Relaxed structures from a DFT study of CH3CHCH2N(CH3)CH3 adsorbed on Ni/Si-terminated NiSi(010) (axes b < a < c)

They can include metastable forms and reference structures, such as a clean host or a free molecule. Learned potentials proposed many of the starting structures, and made any amorphous part.

A slab (C5H12NNi40Si40), relaxed in rev-vdW-DF2 with the first 32 atoms held:
98
Lattice="11.2008 0 0 -5.6004 10.3126 0 0 0 22.5" pbc="T T F"
Ni 1.742 0.04 6
Ni 7.342 0.04 6
Si -0.473 0.931 6
Si 5.128 0.931 6
Ni 1.058 2.618 6
Ni 6.659 2.618 6
Si 3.273 3.509 6
Si 8.873 3.509 6
Ni 1.742 5.196 6
Ni 7.343 5.196 6
Si -0.473 6.087 6
Si 5.128 6.087 6
Ni 1.058 7.774 6
Ni 6.659 7.774 6
Si -2.328 8.666 6
Si 3.273 8.666 6
Si 2.328 1.647 7.682
Si 7.928 1.647 7.682
Ni -1.058 2.538 7.682
Ni 4.542 2.538 7.682
Si 0.473 4.225 7.682
Si 6.073 4.225 7.682
Ni -1.742 5.117 7.682
Ni 3.858 5.117 7.682
Si -3.273 6.803 7.682
Si 2.328 6.803 7.682
Ni -1.058 7.695 7.682
Ni 4.542 7.695 7.682
Si 0.473 9.382 7.682
Si 6.073 9.382 7.682
Ni -1.742 10.273 7.682
Ni 3.858 10.273 7.682
Ni 7.322 0.058 9.337
Si -0.453 0.953 9.322
Ni 1.057 2.633 9.345
Ni 6.642 2.625 9.338
Si 3.259 3.503 9.342
Si 5.171 6.086 9.326
Si 3.231 8.683 9.308
Ni 1.77 0.043 9.356
Si 5.105 0.92 9.373
Si 8.867 3.532 9.354
Ni 1.726 5.197 9.386
Ni 7.365 5.212 9.382
Si -0.498 6.103 9.387
Ni 1.031 7.787 9.374
Ni 6.695 7.789 9.383
Si -2.289 8.67 9.388
Ni 4.541 7.712 10.911
Ni 3.851 10.302 10.944
Si 2.348 1.633 11.025
Si 7.895 1.636 11.016
Ni -1.1 2.538 11.011
Ni 4.525 2.516 11.02
Si 0.443 4.192 11.047
Si 6.038 4.203 11.019
Ni 3.884 5.099 10.969
Si 2.416 6.822 10.971
Si 0.461 9.401 11.048
Si 6.015 9.434 10.976
Ni -1.705 5.141 11.142
Si -3.238 6.823 11.085
Ni -1.075 7.704 11.149
Ni -1.721 10.254 11.141
Ni 1.653 0.093 12.535
Ni 1.811 5.228 12.46
Ni 7.278 5.242 12.55
Ni 1.2 7.846 12.491
Ni 6.565 7.85 12.472
Ni 7.38 0.065 12.579
Ni 1.053 2.616 12.554
Ni 6.622 2.645 12.582
Si 8.705 3.479 12.578
Si 5.148 6.093 12.625
Si -0.485 0.906 12.686
Si 5.22 0.909 12.723
Si 3.197 3.458 12.671
Si -0.267 6.133 12.689
Si 3.336 8.678 12.662
Si -2.474 8.669 12.776
H -2.774 6.391 14.629
C -1.931 8.4 14.617
N -0.679 6.152 14.7
H -0.93 8.851 14.727
H 0.013 4.158 14.917
H -1.772 4.341 14.914
H 0.77 7.724 14.889
C -1.911 6.938 15.058
H 1.377 6.084 15.207
H -2.987 10.223 15.22
C -0.827 4.779 15.259
C 0.522 6.757 15.351
H -3.923 8.736 15.464
C -2.91 9.167 15.522
H -2 6.877 16.161
H -0.833 4.836 16.36
H 0.315 6.892 16.425
H -2.579 9.135 16.575

A slab (C5H12NNi40Si40), relaxed in rev-vdW-DF2 with the first 32 atoms held:
98
Lattice="11.2008 0 0 -5.6004 10.3126 0 0 0 22.5" pbc="T T F"
Ni 1.742 0.04 6
Ni 7.342 0.04 6
Si -0.473 0.931 6
Si 5.128 0.931 6
Ni 1.058 2.618 6
Ni 6.659 2.618 6
Si 3.273 3.509 6
Si 8.873 3.509 6
Ni 1.742 5.196 6
Ni 7.343 5.196 6
Si -0.473 6.087 6
Si 5.128 6.087 6
Ni 1.058 7.774 6
Ni 6.659 7.774 6
Si -2.328 8.666 6
Si 3.273 8.666 6
Si 2.328 1.647 7.682
Si 7.928 1.647 7.682
Ni -1.058 2.538 7.682
Ni 4.542 2.538 7.682
Si 0.473 4.225 7.682
Si 6.073 4.225 7.682
Ni -1.742 5.117 7.682
Ni 3.858 5.117 7.682
Si -3.273 6.803 7.682
Si 2.328 6.803 7.682
Ni -1.058 7.695 7.682
Ni 4.542 7.695 7.682
Si 0.473 9.382 7.682
Si 6.073 9.382 7.682
Ni -1.742 10.273 7.682
Ni 3.858 10.273 7.682
Ni 1.759 0.041 9.338
Si 5.152 0.928 9.334
Si 3.232 3.513 9.323
Si 5.168 6.105 9.31
Ni 6.681 7.794 9.341
Si 3.252 8.688 9.323
Ni 7.346 0.057 9.355
Si -0.471 0.949 9.355
Ni 1.037 2.63 9.362
Ni 6.68 2.628 9.383
Si 8.896 3.525 9.382
Ni 1.708 5.207 9.386
Ni 7.372 5.205 9.37
Si -0.519 6.09 9.402
Ni 1.029 7.779 9.362
Si -2.305 8.65 9.373
Ni 3.867 5.135 10.925
Ni 4.545 7.719 10.943
Si 2.361 1.639 11.005
Ni 4.519 2.523 10.954
Si 5.997 4.247 10.975
Si 2.389 6.853 10.977
Si 0.45 9.369 11.026
Si 6.083 9.383 11.009
Ni -1.725 10.265 11.007
Ni 3.884 10.279 11.02
Si 7.953 1.643 11.076
Ni -1.098 2.55 11.109
Si 0.437 4.205 11.056
Si -3.271 6.804 11.054
Ni -1.087 7.676 11.145
Ni -1.726 5.114 11.193
Ni 1.832 5.238 12.446
Ni 6.58 2.676 12.477
Ni 7.206 5.254 12.515
Ni 1.126 7.812 12.535
Ni 7.337 0.039 12.558
Ni 1.753 0.092 12.567
Si -0.333 0.92 12.59
Ni 1.127 2.656 12.552
Si 3.265 3.493 12.635
Ni 6.606 7.807 12.556
Si 5.199 0.902 12.653
Si -0.293 6.054 12.729
Si 5.078 6.098 12.672
Si 3.265 8.632 12.681
Si -2.456 8.682 12.672
Si 8.708 3.535 12.772
H 0.138 3.761 14.565
H -2.753 6.167 14.607
C 9.179 3.508 14.655
N -0.672 5.705 14.723
H 10.043 1.522 15.003
H 8.266 1.561 15.045
C -0.744 4.231 15.046
H 8.316 4.056 15.078
H 1.413 5.69 15.143
C -1.878 6.413 15.226
H 0.656 7.308 15.168
H -1.705 7.495 15.162
C 9.173 2.124 15.314
C 0.518 6.252 15.443
H -0.601 4.156 16.143
H -2.063 6.126 16.274
H 9.211 2.213 16.414
H 0.352 6.158 16.528

A slab (C5H12NNi40Si40), relaxed in rev-vdW-DF2 with the first 32 atoms held:
98
Lattice="11.2008 0 0 -5.6004 10.3126 0 0 0 22.5" pbc="T T F"
Ni 1.742 0.04 6
Ni 7.342 0.04 6
Si -0.473 0.931 6
Si 5.128 0.931 6
Ni 1.058 2.618 6
Ni 6.659 2.618 6
Si 3.273 3.509 6
Si 8.873 3.509 6
Ni 1.742 5.196 6
Ni 7.343 5.196 6
Si -0.473 6.087 6
Si 5.128 6.087 6
Ni 1.058 7.774 6
Ni 6.659 7.774 6
Si -2.328 8.666 6
Si 3.273 8.666 6
Si 2.328 1.647 7.682
Si 7.928 1.647 7.682
Ni -1.058 2.538 7.682
Ni 4.542 2.538 7.682
Si 0.473 4.225 7.682
Si 6.073 4.225 7.682
Ni -1.742 5.117 7.682
Ni 3.858 5.117 7.682
Si -3.273 6.803 7.682
Si 2.328 6.803 7.682
Ni -1.058 7.695 7.682
Ni 4.542 7.695 7.682
Si 0.473 9.382 7.682
Si 6.073 9.382 7.682
Ni -1.742 10.273 7.682
Ni 3.858 10.273 7.682
Ni 1.725 0.05 9.348
Ni 7.367 0.048 9.345
Si 5.169 0.932 9.318
Ni 1.032 2.62 9.338
Si 3.233 3.526 9.314
Si 8.862 3.49 9.346
Ni 7.354 5.2 9.339
Si -0.443 6.104 9.342
Si -2.358 8.67 9.325
Si -0.494 0.911 9.379
Ni 6.676 2.621 9.373
Ni 1.744 5.218 9.368
Si 5.134 6.112 9.351
Ni 1.085 7.809 9.408
Ni 6.649 7.792 9.364
Si 3.295 8.684 9.372
Ni 4.515 2.561 10.928
Ni -1.743 10.298 10.933
Si 2.329 1.663 11.005
Ni -1.088 2.51 11.033
Si 0.45 4.184 11.026
Si 6.066 4.227 11.001
Ni -1.729 5.098 10.983
Ni 3.882 5.122 11.011
Si -3.224 6.801 11.009
Ni -1.067 7.726 10.971
Si 7.878 1.524 11.13
Si 2.376 6.811 11.073
Ni 4.525 7.719 11.084
Si 6.097 9.377 11.074
Si 0.462 9.474 11.069
Ni 3.886 10.251 11.149
Ni 6.587 2.659 12.542
Ni 1.736 5.202 12.539
Ni 7.375 5.219 12.542
Ni 0.993 7.812 12.469
Ni 1.822 0.095 12.585
Si 5.006 0.996 12.65
Ni 1.11 2.664 12.592
Si 8.757 3.463 12.619
Si -0.4 6.056 12.6
Si 5.279 6.066 12.589
Ni 6.731 7.795 12.558
Si -2.356 8.642 12.647
Si -0.318 0.942 12.66
Si 3.252 3.478 12.664
Ni 7.145 0.097 12.849
Si 3.115 8.685 12.757
H 4.838 8.666 14.532
C 3.734 8.596 14.593
H 3.992 6.457 14.925
N 7.5 0.048 14.955
H 9.553 0.385 15.001
H 0.904 8.479 15.021
H 8.075 2.075 15.198
H 2.341 6.995 15.228
C 3.395 7.293 15.326
C 3.274 9.877 15.29
H 6.329 1.762 15.383
H -0.122 9.889 15.362
C 0.873 9.453 15.525
C 7.333 1.372 15.597
H 3.634 7.377 16.401
H 3.341 9.765 16.393
H 1.042 9.317 16.61
H 7.464 1.282 16.693

A slab (C5H12NNi40Si40), relaxed in rev-vdW-DF2 with the first 32 atoms held:
98
Lattice="11.2008 0 0 -5.6004 10.3126 0 0 0 22.5" pbc="T T F"
Ni 1.742 0.04 6
Ni 7.342 0.04 6
Si -0.473 0.931 6
Si 5.128 0.931 6
Ni 1.058 2.618 6
Ni 6.659 2.618 6
Si 3.273 3.509 6
Si 8.873 3.509 6
Ni 1.742 5.196 6
Ni 7.343 5.196 6
Si -0.473 6.087 6
Si 5.128 6.087 6
Ni 1.058 7.774 6
Ni 6.659 7.774 6
Si -2.328 8.666 6
Si 3.273 8.666 6
Si 2.328 1.647 7.682
Si 7.928 1.647 7.682
Ni -1.058 2.538 7.682
Ni 4.542 2.538 7.682
Si 0.473 4.225 7.682
Si 6.073 4.225 7.682
Ni -1.742 5.117 7.682
Ni 3.858 5.117 7.682
Si -3.273 6.803 7.682
Si 2.328 6.803 7.682
Ni -1.058 7.695 7.682
Ni 4.542 7.695 7.682
Si 0.473 9.382 7.682
Si 6.073 9.382 7.682
Ni -1.742 10.273 7.682
Ni 3.858 10.273 7.682
Ni 1.724 0.058 9.348
Si 5.149 0.956 9.326
Ni 1.046 2.622 9.338
Si 8.85 3.505 9.336
Si -0.429 6.091 9.322
Si -2.362 8.687 9.316
Ni 7.374 0.041 9.361
Si -0.491 0.917 9.37
Ni 6.657 2.639 9.357
Si 3.272 3.521 9.354
Ni 1.764 5.202 9.357
Ni 7.325 5.201 9.384
Si 5.11 6.105 9.378
Ni 1.093 7.789 9.386
Ni 6.632 7.787 9.37
Si 3.316 8.664 9.4
Ni -1.065 7.71 10.927
Si 7.946 1.633 11.031
Si 2.319 1.658 11.021
Ni -1.076 2.525 11.007
Ni 4.516 2.544 11.023
Si 0.441 4.21 11.004
Ni -1.717 5.105 10.953
Si -3.198 6.824 10.975
Si 0.415 9.432 10.98
Si 6.067 9.379 11.05
Ni -1.741 10.304 10.959
Si 6.042 4.225 11.078
Ni 3.892 5.122 11.086
Si 2.362 6.777 11.057
Ni 3.887 10.255 11.137
Ni 4.524 7.69 11.185
Ni 0.973 7.819 12.45
Ni 7.283 0.072 12.543
Ni 1.673 5.224 12.55
Ni 7.422 5.252 12.476
Ni 6.787 7.831 12.518
Ni 1.788 0.068 12.553
Ni 6.666 2.626 12.562
Ni 1.042 2.67 12.578
Si 3.14 3.489 12.624
Si -0.457 6.072 12.623
Si -0.349 0.945 12.665
Si 5.15 0.907 12.683
Si 8.805 3.479 12.655
Si 3.101 8.622 12.736
Si -2.287 8.67 12.667
Si 5.291 6.114 12.755
H 2.579 6.362 14.536
H 4.28 4.864 14.596
C 4.694 5.892 14.589
H 5.613 8.548 14.565
N 3.514 8.23 14.714
C 3.503 6.744 15.014
H 4.667 9.956 15.112
H 1.44 8.33 15.177
C 4.767 8.865 15.193
H 2.294 9.899 15.216
H 6.531 5.021 15.351
H 6.518 6.777 15.495
C 2.373 8.832 15.467
C 5.882 5.883 15.566
H 3.368 6.664 16.111
H 4.949 8.582 16.242
H 2.552 8.708 16.547
H 5.528 5.791 16.608

A slab (C5H12NNi40Si40), relaxed in rev-vdW-DF2 with the first 32 atoms held:
98
Lattice="11.2008 0 0 -5.6004 10.3126 0 0 0 22.5" pbc="T T F"
Ni 1.742 0.04 6
Ni 7.342 0.04 6
Si -0.473 0.931 6
Si 5.128 0.931 6
Ni 1.058 2.618 6
Ni 6.659 2.618 6
Si 3.273 3.509 6
Si 8.873 3.509 6
Ni 1.742 5.196 6
Ni 7.343 5.196 6
Si -0.473 6.087 6
Si 5.128 6.087 6
Ni 1.058 7.774 6
Ni 6.659 7.774 6
Si -2.328 8.666 6
Si 3.273 8.666 6
Si 2.328 1.647 7.682
Si 7.928 1.647 7.682
Ni -1.058 2.538 7.682
Ni 4.542 2.538 7.682
Si 0.473 4.225 7.682
Si 6.073 4.225 7.682
Ni -1.742 5.117 7.682
Ni 3.858 5.117 7.682
Si -3.273 6.803 7.682
Si 2.328 6.803 7.682
Ni -1.058 7.695 7.682
Ni 4.542 7.695 7.682
Si 0.473 9.382 7.682
Si 6.073 9.382 7.682
Ni -1.742 10.273 7.682
Ni 3.858 10.273 7.682
Ni 7.328 0.056 9.346
Si -0.45 0.949 9.324
Ni 6.645 2.622 9.341
Si 3.252 3.507 9.34
Si 8.867 3.52 9.348
Si 5.167 6.093 9.326
Si 3.246 8.683 9.319
Ni 1.772 0.042 9.365
Si 5.109 0.923 9.37
Ni 1.058 2.637 9.351
Ni 1.726 5.204 9.386
Ni 7.361 5.205 9.359
Si -0.487 6.109 9.373
Ni 1.037 7.788 9.367
Ni 6.692 7.788 9.387
Si -2.287 8.665 9.4
Ni 4.539 7.705 10.945
Si 2.34 1.639 11.035
Si 7.93 1.656 11.017
Ni -1.078 2.537 11.001
Ni 4.519 2.534 11.02
Si 6.043 4.21 11.006
Ni 3.88 5.108 10.968
Si 2.398 6.827 10.984
Si 0.475 9.373 11.044
Si 6.015 9.427 10.984
Ni 3.86 10.296 10.961
Si 0.44 4.221 11.066
Ni -1.71 5.119 11.067
Si -3.234 6.783 11.062
Ni -1.715 10.267 11.132
Ni -1.079 7.699 11.181
Ni 1.67 0.077 12.542
Ni 7.293 5.212 12.544
Ni 1.79 5.263 12.483
Ni 1.177 7.83 12.527
Ni 6.593 7.825 12.464
Ni 7.401 0.062 12.555
Si 5.288 0.942 12.623
Ni 1.051 2.63 12.564
Ni 6.666 2.673 12.574
Si 8.774 3.481 12.626
Si 5.167 6.068 12.627
Si -0.463 0.909 12.687
Si 3.182 3.498 12.658
Si -0.352 6.115 12.74
Si -2.483 8.656 12.749
Si 3.308 8.659 12.679
H -2.085 5.763 14.539
C -1.031 6.088 14.558
H 0.005 7.993 14.786
N -2.059 8.42 14.793
H -0.323 4.078 15.036
H -3.629 6.979 15.009
H -0.794 10.117 14.993
H 3.052 0.154 15.09
C -0.924 7.498 15.135
H -4.112 8.673 15.256
C -0.24 5.104 15.427
H 0.833 5.357 15.44
C -3.316 7.938 15.438
C -1.758 9.757 15.376
H -0.878 7.46 16.242
H -0.611 5.106 16.467
H -3.141 7.831 16.521
H -1.711 9.672 16.475
